PBEsol predicts that LaScTaNbO8 [P1, triclinic] (2 + 2 superlattice) (remark: doubtful) has an average electron effective mass of 3.05 m0. PBEsol+D3(BJ) gives a 2D sheet of InSe (two layers, parallel, Se over Se) a calculated direct band gap of 1.199 eV. PBEsol gives TiCrN2 [P4/nmm] (4 + 4 superlattice) (remark: not the ground state) a net magnetic moment μ of 0.55 μ_B/atom. r2SCAN gives TaNbCN [P3m1, trigonal] (4 + 4 superlattice) an electronic DOS in a window of about ±0.4 eV centered on the Fermi energy of 0.327 states/eV per atom.